First-principles data

With derived from displacements and Berry phases for the dielectric response (r²SCAN+U), we obtain for monoclinic Ba<sub>2</sub>V<sub>3</sub>O<sub>9</sub> (P2<sub>1</sub>) a wavenumber of the lowest infrared-active vibration of 45 cm-1.
Calculations on orthorhombic Ra<sub>2</sub>CoO<sub>3</sub> (Immm) with derived from displacements and Berry phases for the dielectric response (r²SCAN+rVV10) yield a wavenumber of the lowest infrared-active vibration of 82 cm-1.
With derived from displacements and Berry phases for the dielectric response (r²SCAN+U), we obtain for orthorhombic Fe<sub>3</sub>PaO<sub>8</sub> (Cmmm) a wavenumber of the lowest infrared-active vibration of 101 cm-1.
Calculations on monoclinic ZnMnSi<sub>2</sub>O<sub>6</sub> (C2/c) with derived from displacements and Berry phases for the dielectric response (r²SCAN) yield a wavenumber of the lowest infrared-active vibration of 154 cm-1.
Calculations on Gd2O2Te (I4/mmm) with derived from displacements and Berry phases for the dielectric response (r²SCAN) yield a wavenumber of the lowest infrared-active vibration of 66 cm-1.
Calculations on tetragonal Ca<sub>3</sub>Fe<sub>2</sub>Zr<sub>2</sub>SiO<sub>12</sub> (I4<sub>1</sub>/acd) with derived from displacements and Berry phases for the dielectric response (r²SCAN+U) yield a wavenumber of the lowest infrared-active vibration of 77 cm-1.
With derived from displacements and Berry phases for the dielectric response (r²SCAN+U), we obtain for monoclinic In<sub>2</sub>V<sub>2</sub>O<sub>7</sub> (C2/m) a wavenumber of the lowest infrared-active vibration of 129 cm-1.
Calculations on clinopyroxene CaCoSi<sub>2</sub>O<sub>6</sub> with derived from displacements and Berry phases for the dielectric response (r²SCAN+U) yield a wavenumber of the lowest infrared-active vibration of 121 cm-1.